Calculated properties

DFT-HSE06 predicts that a Si(i) center in diamond-cubic germanium (Fd-3m) (in the q = +2 charge state) (remark: from a small supercell, whose images affect the defect strongly) has a d_Si–Ge (4 nearest Ge) of 2.57 Å, a Si–Ge stretching force constant for the 4 nearest Ge neighbors of 3.4 eV/Å², a 5th to 10th shortest Si–Ge interatomic distance of 2.90 Å and a bond-stretching force constant k between Si and its 5th through 10th closest Ge atoms of 1.6 eV/Å².